DFT results

Formula & Space group & System & Method & Result \\
\hline
Z-phase CrTaN & - & biaxially strained by +0.75% in the (001) plane & MACE-MPA-0 (machine-learned potential) & E_strain 2.032 meV per atom; average of the two in-plane principal stresses (tension taken as positive) 3.879 GPa \\
Sc4Se3SCl4 & Fmm2 & biaxially strained by -2% in the (001) plane & r²SCAN+D3(BJ) & E_strain 8.486 meV per atom; average of the two in-plane principal stresses (tension taken as positive) -2.906 GPa \\
SnPb3MgS5 & R3m & uniaxial strain ∥ [0001]: -1.2% & LDA & E_strain 0.673 meV per atom; uniaxial stress (tension positive) -0.794 GPa \\
Y4Te3S4 & C2/m & +2.4% shear deformation between [100] and [010] & PET-MAD-S 1.6 (machine-learned potential) & E_strain 1.180 meV per atom; shear stress σ_s 0.560 GPa \\
Cd2Hg2ZnS5 & I-4m2 & -0.5% biaxial strain in the (001) plane & PBEsol & E_strain 0.197 meV per atom; average of the two in-plane principal stresses (tension taken as positive) -0.267 GPa \\
Zr3S2Se4 & P-3m1 & biaxially strained by +1% in the (0001) plane & rVV10+SOC & E_strain 2.053 meV per atom; average of the two in-plane principal stresses (tension taken as positive) 1.293 GPa \\
Sc2Zr2FeRuCo2 & I4mm & -1.2% biaxial strain in the (001) plane & PET-OMat-S (machine-learned potential) & E_strain 3.892 meV per atom; average of the two in-plane principal stresses (tension taken as positive) -3.270 GPa \\
TaCoGe & P4/nmm & +0.75% uniaxial strain along [001] & SevenNet-l3i5 (machine-learned potential) & E_strain 0.397 meV per atom; uniaxial stress (tension positive) 1.190 GPa \\
ordered InP0.8Sb0.2 & Imm2 & biaxially strained by -2.4% in the (100) plane & r²SCAN+D3(BJ)-ATM+SOC & E_strain 12.45 meV per atom; average of the two in-plane principal stresses (tension taken as positive) -3.094 GPa \\
alpha-NaFeO2-type HfSrN2 & - & (0001) biaxial strain, ε_∥ = +2%, ε_⊥ = 0 & PBEsol & E_strain 13.65 meV per atom; average of the two in-plane principal stresses (tension taken as positive) 7.711 GPa \\
Ga2AlB3N2P4 & Cm & +0.75% biaxial strain in the (001) plane & PET-OMAD-S (machine-learned potential) & E_strain 1.102 meV per atom; average of the two in-plane principal stresses (tension taken as positive) 1.811 GPa \\
cinnabar (HgS) & P3_221 & (11-20) biaxial strain, ε_∥ = +1.6%, ε_⊥ = 0 & r²SCAN+D3(BJ) & E_strain 2.130 meV per atom; average of the two in-plane principal stresses (tension taken as positive) 0.845 GPa \\
delafossite GaAgO2 & R-3m & uniaxial strain ∥ [11-20]: -1% & PBEsol & E_strain 0.781 meV per atom; uniaxial stress (tension positive) -2.123 GPa \\
NbKO3 & P4mm & under uniaxial strain of -4.5% in the [001] direction, other dimensions fixed & LDA & E_strain 30.03 meV per atom; uniaxial stress (tension positive) -20.46 GPa \\
InBPSb & R3m & uniaxial strain ∥ [0001]: -0.5% & r2SCAN & E_strain 0.319 meV per atom; uniaxial stress (tension positive) -0.884 GPa \\
wurtzite BAs & P63mc & -0.5% biaxial strain in the (10-10) plane & r2SCAN & E_strain 0.861 meV per atom; average of the two in-plane principal stresses (tension taken as positive) -1.949 GPa \\
Cu2HgGeS2Te2 & C2 & +1% biaxial strain in the (010) plane & LDA & E_strain 0.953 meV per atom; average of the two in-plane principal stresses (tension taken as positive) 0.708 GPa \\
InSc2YN4 & P4/mmm & (001) biaxial strain, ε_∥ = +2%, ε_⊥ = 0 & PBEsol & E_strain 12.73 meV per atom; average of the two in-plane principal stresses (tension taken as positive) 8.037 GPa \\
ordered Sc0.25Ga0.5Al0.25N & P-42m & (100) biaxial strain, ε_∥ = -2.4%, ε_⊥ = 0 & r2SCAN & E_strain 18.10 meV per atom; average of the two in-plane principal stresses (tension taken as positive) -10.39 GPa \\
NaZnSeH & R-3m & -1.5% biaxial strain in the (11-20) plane & rev-vdW-DF2 & E_strain 1.673 meV per atom; average of the two in-plane principal stresses (tension taken as positive) -0.967 GPa \\
wurtzite SiGe & P63mc & +1.2% shear strain between [11-20] and [0001] & rSCAN & E_strain 0.512 meV per atom; shear stress σ_s 0.608 GPa \\
monoclinic Cu2SiS3 & - & +3.6% shear deformation between [010] and [100] & MACE-MPA-0 (machine-learned potential) & E_strain 2.660 meV per atom; shear stress σ_s 1.326 GPa \\
LN-type TiZnO3 & - & uniaxial strain ∥ [1-100]: +0.8% & rigid-ion Morse (force field) & E_strain 0.565 meV per atom; uniaxial stress (tension positive) 2.231 GPa \\
SnPb5Te6 & C2/m & (100) biaxial strain, ε_∥ = +2.25%, ε_⊥ = 0 & N12 & E_strain 8.660 meV per atom; average of the two in-plane principal stresses (tension taken as positive) 1.828 GPa \\
MoHgO4 & C2/c & biaxially strained by +2.4% in the (100) plane & MACE-MPA-0 (machine-learned potential) & E_strain 3.157 meV per atom; average of the two in-plane principal stresses (tension taken as positive) 1.328 GPa \\
ordered Ge0.7Si0.3 & R3m & biaxially strained by +2.4% in the (11-20) plane & MACE-MPA-0 (machine-learned potential) & E_strain 12.03 meV per atom; average of the two in-plane principal stresses (tension taken as positive) 3.444 GPa \\
Ga4ZnP4S & R3m & biaxially strained by +0.5% in the (11-20) plane & r2SCAN & E_strain 0.585 meV per atom; average of the two in-plane principal stresses (tension taken as positive) 0.924 GPa \\
ScI3 & R-3 & biaxially strained by +3% in the (0001) plane & r²SCAN+D3(BJ) & E_strain 8.352 meV per atom; average of the two in-plane principal stresses (tension taken as positive) 1.100 GPa \\
Al4PAs2Sb & R3m & +3% uniaxial strain along [0001] & GFN1-xTB (tight binding) & E_strain 6.282 meV per atom; uniaxial stress (tension positive) 3.042 GPa \\
SbS2 & C2/m & biaxially strained by -0.5% in the (001) plane & r²SCAN+D3(BJ) & E_strain 0.356 meV per atom; average of the two in-plane principal stresses (tension taken as positive) -0.494 GPa \\
GaCdCuS3 & Cm & biaxially strained by -1.5% in the (001) plane & r2SCAN & E_strain 2.827 meV per atom; average of the two in-plane principal stresses (tension taken as positive) -1.476 GPa \\
Al2B3N5 & I-4m2 & +1% biaxial strain in the (100) plane & PET-MAD-S 1.6 (machine-learned potential) & E_strain 3.371 meV per atom; average of the two in-plane principal stresses (tension taken as positive) 7.113 GPa \\